Relaxed structures from a DFT study of Mo on Al's site near the interface of amorphous Al2O3 on monolayer MoS2

They can include metastable forms and reference structures, such as a clean host or a free molecule. Learned potentials proposed many of the starting structures, and made any amorphous part.

A periodic cell (Al59H8Mo17O94S32, net moment 1 μB), relaxed in r2SCAN+rVV10:
210
Lattice="12.6898 0 0 0 10.9897 0 0 0 19.6064" pbc="T T T"
S 3.637 1.846 1.496
S 6.802 1.848 1.499
S 9.966 1.847 1.51
S 2.032 4.586 1.508
S 5.218 4.591 1.496
S 8.386 4.595 1.499
S 11.56 4.598 1.497
S 0.459 7.347 1.482
S 3.642 7.328 1.493
S 6.802 7.342 1.509
S 9.957 7.354 1.502
S 2.059 10.083 1.522
S 5.228 10.082 1.504
S 8.381 10.087 1.515
S 11.519 10.084 1.532
S 0.42 1.848 1.588
Mo 2.042 6.428 3.045
Mo 11.56 6.441 3.036
Mo 2.057 0.937 3.062
Mo 5.217 0.93 3.052
Mo 8.378 0.934 3.061
Mo 11.528 0.916 3.085
Mo 0.448 3.701 3.083
Mo 3.631 3.674 3.054
Mo 6.8 3.678 3.056
Mo 9.971 3.689 3.057
Mo 5.22 6.414 3.059
Mo 8.383 6.421 3.057
Mo 0.435 9.162 3.053
Mo 3.651 9.152 3.053
Mo 6.802 9.169 3.071
Mo 9.958 9.171 3.081
S 0.454 1.843 4.623
S 3.642 1.844 4.602
S 6.793 1.849 4.615
S 9.959 1.861 4.611
S 2.054 4.607 4.612
S 5.216 4.584 4.613
S 8.385 4.592 4.615
S 11.552 4.643 4.59
S 0.458 7.337 4.602
S 3.631 7.328 4.61
S 6.801 7.332 4.621
S 9.975 7.332 4.613
S 2.044 10.068 4.571
S 5.215 10.091 4.615
S 8.378 10.097 4.633
S 11.554 10.075 4.632
H 2.114 10.731 6.567
H 8.462 6.89 6.777
H 8.925 0.577 7.05
O 11.394 3.265 7.069
H 3.199 2.268 7.304
O 2.245 2.632 7.369
O 2.271 10.956 7.502
O 9.299 1.193 7.686
O 8.625 6.834 7.732
O 4.754 2.075 7.762
O 11.769 6.501 7.753
O 10.599 9.073 7.766
O 12.275 0.582 7.856
Al 10.965 1.792 7.92
O 1.257 5.385 7.938
O 0.807 8.89 7.888
O 6.799 4.539 8.026
O 4.054 4.859 7.988
Al 1.234 1.341 8.215
Mo 12.137 4.545 8.15
Al 10.31 7.453 8.237
Al 2.46 4.15 8.273
Al 0.843 7.142 8.278
O 2.819 7.6 8.313
Al 12.047 9.818 8.278
Al 5.392 3.609 8.367
O 4.607 9.917 8.405
Al 2.572 9.4 8.458
Al 5.235 0.64 8.648
Al 7.22 6.066 8.63
O 5.733 7.162 8.566
Al 4.083 6.465 8.725
O 6.893 1.085 9.136
O 0.338 2.782 9.188
Al 5.594 8.759 9.341
Al 8.653 1.488 9.425
O 10.412 2.272 9.526
O 2.125 1.132 9.716
O 10.173 7.144 9.945
O 2.698 3.855 9.988
O 11.622 4.748 9.972
O 0.322 7.241 10.001
O 12.104 9.845 10.09
O 5.309 3.446 10.172
O 6.947 9.337 10.237
O 2.204 9.663 10.23
O 9.392 0.067 10.304
O 4.795 0.676 10.408
O 7.635 6.161 10.356
O 3.798 6.16 10.473
Al 1.669 2.602 10.57
O 7.967 2.545 10.711
Al 11.659 2.966 10.674
Al 11.601 6.379 10.829
Al 3.117 0.213 10.905
Al 6.189 1.932 10.852
O 4.698 8.566 10.855
Al 0.673 8.757 10.922
Al 11.058 10.944 10.972
Al 4.052 4.46 11.078
Al 8.23 10.065 11.16
O 12.18 1.243 11.352
Al 8.968 7.085 11.358
Al 3.489 7.534 11.601
O 0.516 3.254 11.785
Al 6.85 5.566 11.823
Al 5.632 9.872 11.801
O 9.198 8.776 11.874
O 7.011 0.112 12.033
O 10.522 3.467 12.043
O 2.511 1.664 12.058
Al 8.808 3.071 12.128
O 1.831 7.903 12.129
O 10.28 6.202 12.168
O 5.309 4.951 12.331
O 12.62 5.673 12.266
O 12.103 8.332 12.325
O 3.927 10.387 12.353
O 5.82 2.243 12.632
O 2.901 4.297 12.552
O 7.68 4.263 12.731
O 10.611 10.641 12.665
Al 0.626 1.589 12.802
O 7.769 6.739 12.785
Al 1.028 4.405 13.088
Al 10.94 4.865 13.112
O 8.796 1.709 13.218
Al 0.56 7.108 13.165
O 4.061 7.086 13.249
O 6.208 8.938 13.213
Al 10.597 8.936 13.164
Al 7.039 1.183 13.637
Al 3.179 2.652 13.596
O 1.314 10.977 13.589
Al 6.035 3.762 13.745
Al 10.283 0.969 13.756
Al 3.075 10.735 13.794
Al 3.494 5.518 13.95
O 11.958 1.52 14.071
O 1.441 2.815 14.095
Al 8.096 5.652 14.149
O 1.658 5.812 14.105
Al 4.924 8.289 14.201
O 12.188 4.32 14.319
O 9.621 4.714 14.33
O 4.27 3.835 14.518
O 9.459 8.486 14.545
O 3.677 1.197 14.589
O 12.212 7.109 14.677
O 6.841 2.543 14.835
O 6.532 5.193 14.821
Al 7.492 9.07 14.798
O 6.964 10.829 14.823
O 3.644 9.421 14.856
O 11.671 9.68 14.92
Al 0.25 10.877 15.005
O 9.767 0.384 15.279
Al 12.568 2.77 15.379
O 6.035 8.196 15.541
Al 0.019 5.591 15.702
O 3.777 5.958 15.692
O 8.411 6.462 15.799
Al 10.02 7.104 15.896
Al 12.556 8.31 16.008
O 1.186 9.535 16.019
Al 9.865 4.292 16.065
Al 10.053 9.767 16.098
O 0.516 1.203 16.194
Al 4.077 1.341 16.334
O 10.787 2.774 16.256
Al 4.259 4.358 16.422
O 10.969 5.642 16.401
O 0.637 4.053 16.502
Al 2.89 9.465 16.455
O 8.265 9.548 16.46
Al 6.965 2.673 16.607
Al 7.019 5.411 16.62
Al 9.833 1.356 16.744
O 3.288 2.853 16.739
O 0.986 6.904 16.679
Al 7.067 10.935 16.678
O 8.287 4.043 16.8
O 10.919 8.3 16.816
O 5.716 1.222 16.857
O 5.83 4.004 17.042
Al 2.707 6.581 16.986
O 3.011 0.114 17.147
O 8.133 1.374 17.179
Al 5.571 8.017 17.231
O 3.644 8.107 17.303
O 10.568 10.942 17.535
Al 1.372 0.707 17.634
Al 1.96 3.675 17.569
O 6.263 6.559 17.706
O 5.971 9.716 17.736
O 2.947 5.077 17.855
H 11.358 10.782 18.09
O 1.506 2.262 18.54
H 5.508 10.134 18.473
O 0.364 10.617 18.506
H 0.617 10.153 19.307
H 0.994 2.257 19.384

A periodic cell (Al59H8Mo17O94S32, charge +1), relaxed in r2SCAN+rVV10:
210
Lattice="12.6898 0 0 0 10.9897 0 0 0 19.6064" pbc="T T T"
S 3.798 1.727 1.584
S 6.984 1.73 1.609
S 2.193 4.453 1.635
S 5.395 4.454 1.604
S 8.585 4.454 1.645
S 0.607 7.194 1.606
S 3.804 7.188 1.577
S 6.982 7.201 1.604
S 10.148 7.208 1.632
S 2.214 9.954 1.58
S 5.397 9.962 1.579
S 8.562 9.968 1.606
S 11.689 9.964 1.626
S 0.591 1.745 1.689
S 10.144 1.749 1.655
S 11.733 4.47 1.693
Mo 2.22 0.804 3.146
Mo 5.384 0.803 3.145
Mo 0.612 9.037 3.138
Mo 3.816 9.027 3.124
Mo 8.55 0.8 3.176
Mo 11.716 0.792 3.197
Mo 3.802 3.547 3.165
Mo 0.638 3.567 3.241
Mo 6.976 3.551 3.184
Mo 10.149 3.57 3.247
Mo 2.219 6.301 3.157
Mo 5.384 6.286 3.154
Mo 8.558 6.292 3.179
Mo 11.733 6.313 3.216
Mo 6.974 9.049 3.151
Mo 10.13 9.047 3.183
S 2.22 9.929 4.637
S 0.637 1.694 4.744
S 3.803 1.702 4.697
S 6.955 1.71 4.731
S 10.132 1.701 4.748
S 2.247 4.493 4.742
S 5.379 4.463 4.726
S 0.652 7.237 4.729
S 3.808 7.216 4.707
S 6.957 7.22 4.71
S 10.12 7.234 4.736
S 11.736 9.942 4.731
S 5.378 9.959 4.697
S 8.538 9.958 4.735
S 8.539 4.479 4.771
S 11.778 4.527 4.859
H 2.046 10.653 6.53
H 8.064 7.186 6.767
H 8.887 1.54 7.009
H 3.197 2.356 7.268
O 2.216 2.663 7.293
O 10.94 3.263 7.33
O 11.232 6.491 7.413
O 2.265 10.93 7.436
Mo 11.809 4.797 7.588
O 10.545 9.152 7.593
O 4.651 2.048 7.735
O 8.342 7.021 7.685
O 12.325 0.568 7.769
O 9.308 1.314 7.845
O 0.794 8.847 7.814
O 6.589 4.563 8.002
O 1.053 5.452 7.967
Al 1.296 1.337 8.146
Al 11.052 1.725 8.142
O 3.807 4.801 8.064
Al 10.018 7.633 8.141
Al 12.023 9.792 8.179
Al 5.195 3.604 8.37
Al 2.135 4.083 8.409
Al 1.04 7.186 8.398
O 2.81 7.611 8.369
O 4.493 9.886 8.419
Al 2.576 9.441 8.464
Al 7.07 6.076 8.603
O 5.6 7.152 8.572
Al 5.059 0.621 8.663
Al 3.997 6.393 8.769
O 0.428 2.824 9.04
O 6.723 1.028 9.084
Al 8.412 1.296 9.405
Al 5.5 8.736 9.372
O 2.28 1.129 9.609
O 11.511 4.841 9.643
O 10.038 7.241 9.824
O 10.832 1.869 9.879
O 0.179 7.317 9.923
O 11.969 9.87 9.954
O 2.544 3.795 10.098
O 9.298 0 10.197
O 5.175 3.376 10.162
O 2.111 9.679 10.206
O 7.562 6.176 10.294
O 6.865 9.323 10.253
O 4.767 0.562 10.47
Al 11.7 3.303 10.533
O 3.68 6.145 10.504
Al 1.546 2.41 10.581
O 7.933 2.524 10.597
Al 11.469 6.379 10.638
Al 11.166 0.236 10.807
Al 6.103 1.913 10.844
Al 3.046 0.178 10.941
O 4.604 8.562 10.877
Al 0.533 8.861 10.887
Al 3.932 4.433 11.086
Al 8.188 10.063 11.148
O 0.11 0.872 11.335
Al 8.886 7.144 11.297
Al 3.395 7.532 11.625
O 0.397 3.235 11.727
Al 6.785 5.596 11.763
Al 5.563 9.928 11.767
O 10.478 3.554 11.893
O 9.153 8.807 11.872
O 6.986 0.152 12.001
Al 8.771 3.106 12.009
O 10.203 6.207 12.001
O 2.539 1.679 12.078
O 12.522 5.687 12.143
O 1.72 7.9 12.063
O 5.26 4.953 12.258
O 12.028 8.428 12.277
O 3.849 10.359 12.402
O 10.589 10.816 12.488
O 5.789 2.264 12.605
O 7.64 4.289 12.642
O 2.81 4.361 12.589
O 7.697 6.779 12.715
Al 0.69 1.514 12.856
Al 0.932 4.41 13.012
Al 10.879 4.925 13.014
Al 0.412 7.144 13.064
Al 10.556 9.112 13.075
O 8.768 1.8 13.166
O 6.142 8.991 13.19
O 3.953 7.107 13.305
Al 7.021 1.235 13.607
Al 3.145 2.689 13.579
O 1.359 0.018 13.749
Al 10.256 1.04 13.688
Al 6.02 3.806 13.663
Al 3.093 10.797 13.868
O 11.94 1.54 14.031
Al 3.314 5.57 13.991
O 1.402 2.841 14.058
Al 8.045 5.717 14.086
O 1.488 5.856 14.077
O 12.115 4.334 14.222
O 9.581 4.797 14.246
Al 4.856 8.356 14.18
O 4.264 3.876 14.451
O 9.408 8.624 14.478
O 3.674 1.282 14.633
O 12.043 7.141 14.593
O 6.815 2.607 14.795
O 6.489 5.244 14.776
Al 7.433 9.123 14.765
O 11.655 9.727 14.82
O 6.899 10.888 14.792
O 3.594 9.463 14.92
Al 0.198 10.937 15.058
O 9.721 0.413 15.194
Al 12.53 2.822 15.326
O 5.974 8.225 15.509
Al 0.001 5.634 15.593
O 8.4 6.55 15.701
Al 10.055 7.13 15.74
O 3.572 5.855 15.788
Al 12.489 8.355 15.929
Al 9.852 4.343 15.979
Al 9.97 9.79 16.022
O 0.444 1.286 16.212
O 10.744 2.813 16.165
Al 4.362 4.323 16.224
O 1.071 9.628 16.178
O 10.955 5.669 16.335
Al 4.022 1.429 16.389
O 0.621 4.108 16.404
O 8.192 9.612 16.433
Al 2.811 9.514 16.501
Al 7.01 0.011 16.64
Al 6.97 2.743 16.563
Al 7.034 5.499 16.576
O 0.912 6.992 16.555
Al 9.799 1.396 16.653
O 8.285 4.119 16.736
O 10.862 8.346 16.733
O 3.291 3.006 16.786
O 5.68 1.308 16.86
O 5.852 4.077 17.021
O 8.111 1.431 17.12
Al 2.572 6.605 17.09
O 2.946 0.192 17.175
Al 5.512 8.064 17.201
O 3.572 8.129 17.315
O 10.545 0 17.444
Al 1.895 3.816 17.574
Al 1.293 0.784 17.652
O 6.265 6.631 17.671
O 5.888 9.78 17.687
H 11.29 10.864 18.059
O 2.533 5.281 18.184
H 5.381 10.225 18.375
O 1.441 2.363 18.517
O 0.327 10.838 18.726
H 0.483 9.919 18.945
H 1.035 2.353 19.406

A periodic cell (Al59H8Mo17O94S32, charge +1), relaxed in r2SCAN+rVV10:
210
Lattice="12.6898 0 0 0 10.9897 0 0 0 19.6064" pbc="T T T"
S 3.813 1.723 1.578
S 7.001 1.726 1.606
S 2.207 4.448 1.631
S 5.412 4.449 1.6
S 8.601 4.449 1.646
S 0.62 7.188 1.603
S 3.82 7.183 1.571
S 7 7.196 1.603
S 10.164 7.203 1.634
S 2.227 9.95 1.573
S 5.415 9.957 1.573
S 8.579 9.963 1.606
S 11.7 9.961 1.626
S 0.603 1.741 1.687
S 10.159 1.746 1.657
S 11.747 4.465 1.694
Mo 2.235 0.8 3.14
Mo 5.399 0.798 3.139
Mo 5.399 6.282 3.15
Mo 0.624 9.032 3.133
Mo 3.832 9.022 3.116
Mo 6.989 9.044 3.149
Mo 8.564 0.796 3.176
Mo 11.73 0.788 3.199
Mo 3.818 3.542 3.16
Mo 6.991 3.546 3.182
Mo 0.653 3.563 3.239
Mo 2.234 6.298 3.153
Mo 8.573 6.287 3.18
Mo 11.748 6.308 3.217
Mo 10.144 9.043 3.185
Mo 10.164 3.566 3.25
S 2.235 9.923 4.625
S 0.654 1.689 4.742
S 3.818 1.697 4.69
S 6.967 1.705 4.728
S 2.264 4.489 4.738
S 5.394 4.459 4.722
S 0.668 7.234 4.726
S 3.823 7.213 4.701
S 6.97 7.216 4.709
S 10.135 7.228 4.739
S 11.752 9.937 4.731
S 5.391 9.955 4.692
S 8.552 9.954 4.735
S 10.144 1.697 4.751
S 8.552 4.474 4.771
S 11.795 4.521 4.862
H 2.128 10.623 6.5
H 8.103 7.157 6.766
H 9.123 1.533 7.037
H 3.255 2.345 7.274
O 2.269 2.655 7.282
O 10.911 3.313 7.352
O 11.298 6.519 7.432
O 2.334 10.911 7.406
Mo 11.833 4.802 7.605
O 10.558 9.149 7.59
O 4.695 2.035 7.722
O 8.376 7 7.687
O 12.376 0.55 7.756
O 0.813 8.854 7.818
O 9.482 1.333 7.908
O 6.63 4.548 8.011
O 1.086 5.446 7.968
Al 1.348 1.304 8.089
O 3.853 4.796 8.056
Al 10.049 7.63 8.145
Al 12.033 9.8 8.173
Al 11.257 1.832 8.254
Al 5.236 3.589 8.365
Al 2.193 4.093 8.364
Al 1.047 7.187 8.39
O 2.828 7.604 8.353
O 4.536 9.871 8.413
Al 2.603 9.43 8.456
Al 5.119 0.604 8.644
Al 7.101 6.065 8.608
O 5.627 7.138 8.576
Al 4.018 6.393 8.762
O 0.34 2.747 8.939
O 6.782 1.019 9.071
Al 8.481 1.31 9.395
Al 5.528 8.723 9.373
O 2.277 1.124 9.584
O 11.524 4.856 9.669
O 10.045 7.251 9.834
O 0.199 7.321 9.925
O 10.844 1.897 9.976
O 11.984 9.875 9.953
O 2.492 3.767 10.064
O 9.325 0.003 10.219
O 5.167 3.358 10.152
O 2.141 9.677 10.196
O 7.577 6.172 10.304
O 6.884 9.313 10.264
O 4.79 0.564 10.444
Al 1.478 2.369 10.547
O 3.667 6.127 10.488
O 7.949 2.526 10.599
Al 11.63 3.363 10.623
Al 11.479 6.408 10.654
Al 11.182 0.231 10.822
Al 6.124 1.903 10.837
Al 3.066 0.192 10.92
O 4.624 8.541 10.876
Al 0.554 8.868 10.88
Al 3.907 4.407 11.06
Al 8.201 10.073 11.15
O 0.155 0.86 11.324
Al 8.885 7.157 11.307
Al 3.405 7.518 11.615
O 0.376 3.234 11.714
Al 6.778 5.6 11.766
Al 5.577 9.915 11.768
O 10.441 3.605 11.95
O 9.155 8.817 11.89
O 6.988 0.151 12.002
Al 8.75 3.109 12.03
O 10.213 6.25 12.026
O 2.539 1.678 12.063
O 12.523 5.691 12.148
O 1.737 7.904 12.061
O 5.25 4.942 12.237
O 12.043 8.429 12.272
O 3.867 10.369 12.384
O 10.618 10.813 12.501
O 5.799 2.262 12.597
O 2.802 4.352 12.568
O 7.629 4.297 12.66
O 7.687 6.785 12.721
Al 0.704 1.502 12.858
Al 0.928 4.408 13.004
Al 10.87 4.974 13.052
Al 0.43 7.147 13.064
Al 10.57 9.105 13.084
O 8.768 1.794 13.175
O 6.146 8.988 13.198
O 3.964 7.098 13.296
Al 7.016 1.232 13.609
Al 3.143 2.686 13.56
Al 10.259 1.037 13.692
Al 6.013 3.806 13.656
O 1.366 0.013 13.751
Al 3.103 10.793 13.851
O 11.943 1.543 14.024
O 1.4 2.841 14.046
Al 3.319 5.562 13.978
Al 8.024 5.734 14.102
O 1.498 5.85 14.067
O 12.112 4.341 14.228
Al 4.858 8.345 14.181
O 9.568 4.835 14.271
O 4.256 3.876 14.438
O 9.412 8.612 14.49
O 3.678 1.281 14.618
O 12.06 7.138 14.588
O 6.807 2.608 14.794
O 6.469 5.247 14.782
Al 7.43 9.12 14.77
O 11.655 9.722 14.82
O 6.899 10.887 14.795
O 3.593 9.458 14.907
Al 0.203 10.927 15.059
O 9.725 0.411 15.197
Al 12.526 2.821 15.323
O 5.971 8.225 15.516
Al 12.687 5.634 15.598
O 8.37 6.564 15.724
O 3.573 5.856 15.778
Al 10.028 7.135 15.764
Al 12.488 8.348 15.928
Al 9.846 4.347 15.992
Al 9.971 9.791 16.027
O 0.441 1.283 16.208
O 10.738 2.815 16.163
Al 4.357 4.322 16.214
O 1.07 9.62 16.172
O 10.947 5.678 16.344
Al 4.021 1.427 16.376
O 0.617 4.104 16.404
O 8.193 9.612 16.437
Al 2.811 9.512 16.489
Al 7.008 0.01 16.642
Al 6.963 2.742 16.562
Al 7.017 5.499 16.588
O 0.911 6.986 16.558
Al 9.797 1.396 16.656
O 8.275 4.122 16.742
O 10.862 8.347 16.738
O 3.286 3.003 16.771
O 5.676 1.306 16.857
O 5.841 4.073 17.023
O 8.107 1.432 17.119
Al 2.574 6.602 17.083
O 2.945 0.191 17.161
Al 5.504 8.065 17.206
O 3.569 8.13 17.308
O 10.543 0.001 17.449
Al 1.295 0.783 17.647
Al 1.896 3.813 17.569
O 6.244 6.627 17.684
O 5.886 9.78 17.69
H 11.291 10.865 18.061
O 2.541 5.275 18.175
H 5.384 10.225 18.382
O 1.445 2.361 18.514
O 0.327 10.836 18.718
H 0.491 9.923 18.956
H 1.044 2.349 19.404

A periodic cell (Al59H8Mo17O94S32, charge +1), relaxed in r2SCAN+rVV10:
210
Lattice="12.6898 0 0 0 10.9897 0 0 0 19.6064" pbc="T T T"
S 3.591 1.824 1.494
S 6.755 1.824 1.492
S 9.922 1.822 1.497
S 1.989 4.568 1.503
S 5.171 4.571 1.488
S 8.336 4.573 1.484
S 11.517 4.575 1.481
S 0.417 7.33 1.471
S 3.594 7.313 1.49
S 6.752 7.323 1.498
S 9.912 7.334 1.486
S 2.019 10.06 1.517
S 5.176 10.062 1.503
S 8.335 10.066 1.503
S 11.48 10.064 1.517
S 0.377 1.827 1.573
Mo 9.926 3.667 3.043
Mo 1.997 6.409 3.043
Mo 8.338 6.4 3.046
Mo 11.515 6.42 3.022
Mo 0.396 9.146 3.047
Mo 2.007 0.915 3.058
Mo 5.172 0.909 3.054
Mo 8.335 0.911 3.055
Mo 11.493 0.899 3.075
Mo 0.403 3.676 3.075
Mo 3.587 3.655 3.051
Mo 6.755 3.656 3.05
Mo 5.172 6.395 3.054
Mo 3.6 9.136 3.058
Mo 6.757 9.149 3.066
Mo 9.916 9.152 3.07
S 0.408 1.826 4.623
S 3.592 1.824 4.605
S 6.751 1.829 4.615
S 9.918 1.841 4.604
S 2.005 4.586 4.612
S 5.172 4.564 4.612
S 8.341 4.571 4.608
S 11.502 4.622 4.581
S 0.407 7.318 4.6
S 3.584 7.307 4.614
S 6.757 7.311 4.617
S 9.931 7.311 4.603
S 1.993 10.05 4.577
S 5.171 10.069 4.62
S 8.336 10.074 4.628
S 11.509 10.056 4.628
H 2.06 10.735 6.595
H 8.461 6.902 6.795
H 9.019 0.484 7.142
O 11.485 3.287 7.061
H 3.2 2.281 7.345
O 2.239 2.645 7.389
O 2.269 10.972 7.514
O 9.33 1.21 7.69
O 8.625 6.84 7.748
O 4.746 2.084 7.768
O 11.767 6.486 7.767
O 10.607 9.068 7.773
O 12.278 0.599 7.865
Al 10.989 1.826 7.948
O 1.25 5.407 7.922
O 0.809 8.909 7.881
O 6.787 4.55 8.021
O 4.044 4.871 7.995
Al 1.239 1.354 8.247
Mo 12.152 4.533 8.195
Al 2.443 4.172 8.285
Al 0.841 7.158 8.274
Al 10.316 7.445 8.253
O 2.824 7.616 8.31
Al 12.049 9.829 8.293
Al 5.382 3.62 8.381
O 4.609 9.934 8.406
Al 2.584 9.414 8.466
Al 7.214 6.071 8.641
O 5.733 7.173 8.57
Al 5.247 0.655 8.662
Al 4.082 6.478 8.736
O 6.905 1.118 9.136
O 0.323 2.772 9.24
Al 5.597 8.773 9.342
Al 8.663 1.534 9.435
O 10.401 2.362 9.517
O 2.142 1.152 9.737
O 2.684 3.882 10.001
O 11.699 4.788 9.997
O 10.183 7.136 9.959
O 0.337 7.27 9.998
O 12.115 9.865 10.101
O 5.301 3.457 10.184
O 6.957 9.365 10.212
O 2.215 9.68 10.234
O 9.413 0.111 10.315
O 4.811 0.682 10.422
O 7.634 6.162 10.364
O 3.8 6.18 10.485
Al 1.68 2.617 10.601
O 7.969 2.572 10.728
Al 11.664 2.983 10.702
Al 3.128 0.227 10.921
Al 6.198 1.95 10.87
Al 11.627 6.432 10.866
O 4.71 8.586 10.861
Al 0.692 8.776 10.927
Al 11.064 10.94 11.005
Al 4.05 4.478 11.091
Al 8.231 10.095 11.14
O 12.151 1.262 11.386
Al 8.963 7.086 11.357
Al 3.501 7.556 11.613
O 0.519 3.262 11.812
Al 6.849 5.578 11.838
O 9.187 8.789 11.844
Al 5.636 9.898 11.808
O 7.021 0.133 12.029
O 10.523 3.517 12.043
O 2.516 1.675 12.079
Al 8.817 3.092 12.146
O 1.841 7.931 12.142
O 10.295 6.258 12.206
O 5.308 4.965 12.345
O 12.635 5.694 12.283
O 12.099 8.324 12.308
O 3.929 10.399 12.368
O 5.831 2.256 12.648
O 2.905 4.308 12.567
O 7.683 4.279 12.748
O 10.623 10.617 12.694
Al 0.626 1.605 12.829
O 7.772 6.753 12.79
Al 1.036 4.423 13.108
Al 10.947 4.897 13.13
Al 10.562 8.894 13.119
O 8.819 1.716 13.219
Al 0.58 7.128 13.182
O 6.218 8.963 13.217
O 4.071 7.106 13.259
O 1.318 0.002 13.619
Al 7.058 1.2 13.645
Al 3.184 2.669 13.616
Al 10.296 0.961 13.772
Al 6.046 3.775 13.76
Al 3.081 10.752 13.809
Al 3.509 5.536 13.96
O 11.962 1.535 14.098
O 1.447 2.834 14.116
O 1.673 5.832 14.12
Al 8.101 5.671 14.161
Al 4.937 8.311 14.207
O 12.196 4.348 14.335
O 9.626 4.731 14.341
O 4.282 3.85 14.533
O 9.479 8.491 14.543
O 3.684 1.212 14.607
O 12.241 7.151 14.691
O 6.862 2.558 14.847
O 6.539 5.209 14.838
Al 7.508 9.086 14.805
O 6.983 10.845 14.83
O 3.652 9.436 14.871
O 11.693 9.723 15.002
Al 0.264 10.915 15.046
O 9.77 0.408 15.302
Al 12.573 2.801 15.399
O 6.051 8.208 15.545
Al 0.032 5.626 15.716
O 3.791 5.976 15.706
O 8.416 6.484 15.811
Al 10.022 7.132 15.914
Al 12.565 8.347 16.031
Al 9.877 4.318 16.075
O 1.202 9.578 16.099
Al 10.081 9.796 16.12
O 0.538 1.247 16.222
Al 4.096 1.364 16.346
O 10.802 2.803 16.279
Al 4.281 4.377 16.426
O 10.979 5.672 16.405
O 0.646 4.087 16.517
Al 2.917 9.487 16.476
O 8.286 9.561 16.466
Al 6.982 2.694 16.62
Al 7.034 5.432 16.636
O 1.002 6.936 16.7
Al 7.091 10.955 16.681
Al 9.843 1.386 16.759
O 3.307 2.877 16.754
O 8.302 4.065 16.819
O 10.924 8.316 16.847
O 5.732 1.239 16.87
Al 2.723 6.603 16.997
O 5.846 4.024 17.062
O 3.042 0.136 17.182
O 8.145 1.396 17.201
Al 5.593 8.036 17.236
O 3.668 8.127 17.325
Al 1.399 0.73 17.647
Al 1.976 3.705 17.569
O 10.569 10.977 17.569
O 6.286 6.582 17.73
O 5.995 9.738 17.742
O 2.958 5.105 17.88
H 11.376 10.838 18.105
H 5.455 10.194 18.398
O 1.535 2.295 18.555
O 0.359 10.739 18.604
H 0.623 9.99 19.14
H 0.965 2.297 19.353
